Computed values

With r²SCAN ΔSCF on HSE06 geometries, we obtain for an O atom (bonded to 3 Ga at 1.86 to 2.05 Å; 2.1 Å from the defect's centre; 1.6 Å into the β-Ga2O3 from the interface) at an O vacancy (charge +2; 3.1 Å into the β-Ga2O3 from the interface) in a stack of a-Al₂O₃/β-Ga₂O₃(-201) (remark: atoms' shifts narrowly missed their lab check; one small model of the interface; the glass has partly ordered) a change in the same atom's O 1s binding energy on introducing the defect of 0.89 eV.

Calculations on the surface reaction Rh(acac)3(ads) → Rh(acac)2(ads) + acac(ads) on Rh(111) at an initial B coverage of 23.5 nm⁻² (1.57 nm² cell, acac: acetylacetonate) with r²SCAN+rVV10//rev-vdW-DF2 (remark: the same calculation in rev-vdW-DF2 missed its lab check on clean surfaces' barriers; the surface itself rearranges; the layer has a lower arrangement that the search missed; the energy of spin polarization is rev-vdW-DF2's; the search may have missed a lower arrangement of the layer; DFT didn't follow the whole path; the slab's lower magnetic state isn't used) yield a forward activation barrier from the adsorbed reactant of 1.13 eV.

Calculations on the reaction Zn-O + NH3 → Zn-NH2 + H-O of one molecule with one Zn-O bond in ZnSnO₃ in the amorphous state (one site chosen for a low-lying TS, bond length 1.92 Å, attacked Zn neighbors: 4 O, leaving O neighbors: 2 Zn + 1 Sn, angles to the bond: 123°, 125°) with r²SCAN on r²SCAN+rVV10 geometries (remark: barely checked against measurements; a learned potential made the glass; other bonds change too; probably about 0.2 eV too low, to judge by coupled cluster on molecules; the search is unsure in glasses with a metal; includes the molecule's move from another atom, where it may react more easily; the attacked bond doesn't fully break) yield a reaction barrier measured from the molecule's most stable state beside the bond of 0.73 eV.

Calculations on the reaction Ru(Me-amd)2(CO)2* → Ru(CH3NC(CH3)NCH2)(Me-amd)(CO)2* + H* on Ru(0001) precovered with 15.7 Zn per nm² (1.59 nm² cell, Me-amd: N,N'-dimethylacetamidinate) with RPBE//rev-vdW-DF2 (remark: the reactant is unbound in this method, so this means little) yield a forward activation barrier from the adsorbed reactant of 1.44 eV.

With DFT (r2SCAN), we obtain for germanium at the aluminum position complexed with a nitrogen interstitial in aluminium nitride (charge -2, Cs symmetry, atom: the defect's N, with 1 Ge, 4 Al and 3 N as neighbours) an Einstein frequency along the stiffest axis (all other atoms fixed) of 853 cm⁻¹, a second-highest vibrational wavenumber from the single-atom partial Hessian (all other atoms frozen) of 599 cm⁻¹ and a single-atom vibrational frequency in the softest direction with all other atoms frozen of 509 cm⁻¹.

Calculations on the V_Au–Ar complex in cubic gold dialuminide (Fm-3m, cubic) with PBEsol on rescaled r²SCAN geometries (remark: not checked against measurements) yield a base-10 logarithm of the number of vacancies per host atom needed to bind half of the argon atoms at 100 °C of -26.0, a base-10 logarithm of the number of vacancies per host atom needed to bind half of the argon atoms at 400 °C of -15.2 and a base-10 logarithm of the number of vacancies per host atom needed to bind half of the argon atoms at 800 °C of -10.1.

Calculations on the aqueous cleavage of the Si-O bond of Si(OSiH3)(OH)2-OSiH3 (a cluster model of SiO2) by water (no further explicit waters, etchant at 1 mol/L, associative path) with ωB97M-V/SMD//B3LYP-D4 (remark: this method missed its lab check) yield a Gibbs free energy of activation ΔG‡ at 25 °C for the greatest climb from the reactants or any previously reached minimum of 143.2 kJ mol⁻¹ and a log10(k_Eyring/s⁻¹) per bond at 25 °C in pure water of -12.3.

Calculations on a rhenium interstitial in orthorhombic Al₆Re (Cmcm, orthorhombic) with r²SCAN + transition-state theory with r²SCAN vibrations (remark: this method missed its lab check on diffusion in compounds; a lower path may exist) yield a base-10 logarithm of the a-axis defect diffusivity in cm²/s at 300 °C of -13.9.

With PBEsol on r²SCAN geometries, we obtain for Ni migration by the vacancy mechanism in ZrSi2 (Cmcm) (on Zr's site, paired with a vacancy of Zr, axes c < a < b, rich limits set by the pure elements or spontaneous vacancies, ignoring other compounds) (remark: the same calculation in r2SCAN missed its lab check; diffusion in real samples may be far faster) a Zr-rich activation energy for diffusion via equilibrium vacancies of 6.97 eV and a Si-rich activation energy for diffusion via equilibrium vacancies of 4.69 eV.

With PBEsol ΔSCF on r²SCAN+rVV10 geometries, we obtain for a surface Hf atom (bonded to 6 O, and to Cl of the adsorbate; 1.1 Å below the adsorbate-free surface's top heavy atom) beside reacted HCl (split into Cl (on Hf) and H (on O)) on hydroxylated monoclinic HfO₂(001) surface (7.6 bridging OH/nm²) (adsorbed at an areal density of 0.95/nm²) (remark: its lab check passed, but had no case like this; other products may be lower; less sure for a transition metal in a compound) a binding energy offset of the hafnium 4f7/2 photoemission peak from the substrate's own peak of 0.41 eV.

Calculations on interstitial Zn near the a-SiO₂/a-InGaZnO₄ interface (model 2) (0.7 Å into the amorphous SiO2 from interface 1, bonded to 4 O at charge +2, bonded to 4 O at charge 0, Fermi level at the VBM of amorphous InGaZnO4, against hcp Zn) with HISS (remark: one site in one model; a hybrid's energy for a metal is a doubtful reference; not checked against measurements) yield an E^f (q = +1) of -2.60 eV.

Calculations on Bi on Te's site in ZnTe (F-43m) (with the pure elements as reservoirs) with rev-vdW-DF2 with HSE06 band edges (remark: not checked against measurements) yield a ΔHf (EF = E_VBM + Eg/2) of 1.53 eV and a lowest-formation-energy charge state at midgap of -1 e.